Calculated properties

monoclinic LaRaCl4 in C2/c, no. 15; r2SCAN+rVV10; R(450 nm) 11 %; R(550 nm) 17 %; R(633 nm) 20 %; R(650 nm) 20 %